Task: estimate the r2SCAN meta-GGA result for SiGe(110) covered by Y2In.
Answer: interfacial energy -0.94 J m⁻²

Q: What does r2SCAN meta-GGA give for TaC on Ge(111)?
A: The interfacial energy is 1.30 J m⁻².

Task: estimate the r2SCAN meta-GGA result for Be on GaAs(001).
Answer: interfacial energy 1.60 J m⁻²

Q: What does r2SCAN meta-GGA give for Ge(001) covered by Zr2Ag?
A: The interfacial energy is -0.93 J m⁻².

Task: estimate the r2SCAN meta-GGA result for Si(110) covered by ScAs.
Answer: interfacial energy 0.99 J m⁻²

Task: estimate the r2SCAN meta-GGA result for SiGe(110) covered by TiCo3.
Answer: interfacial energy 0.57 J m⁻²

Q: What does r2SCAN meta-GGA give for 3C-SiC(110) covered by TiN?
A: The interfacial energy is 1.61 J m⁻².

Q: What does r2SCAN meta-GGA give for GaN(000-1) covered by YAu?
A: The interfacial energy is 0.68 J m⁻².

Q: What does r2SCAN meta-GGA give for CdZnTe2(001) covered by PdGe?
A: The interfacial energy is 0.48 J m⁻².

Task: estimate the r2SCAN meta-GGA result for GaN(0001) covered by Pt2Te3.
Answer: interfacial energy 1.97 J m⁻²

Task: estimate the r2SCAN meta-GGA result for ScSi on Si(001), with segregated S.
Answer: interfacial energy 0.64 J m⁻²

Q: What does r2SCAN meta-GGA give for Ga2AsSb(110) covered by Hf3Si2?
A: The interfacial energy is 0.73 J m⁻².

Task: estimate the r2SCAN meta-GGA result for BAs(001) covered by Pd3Sn.
Answer: interfacial energy 0.88 J m⁻²

Q: What does r2SCAN meta-GGA give for Si(110) covered by V5Si3, with segregated In?
A: The interfacial energy is 1.68 J m⁻².

Task: estimate the r2SCAN meta-GGA result for 3C-SiC(001) covered by TaRh3.
Answer: interfacial energy 1.55 J m⁻²

Task: estimate the r2SCAN meta-GGA result for ErPt3 on GaN(0001).
Answer: interfacial energy 0.98 J m⁻²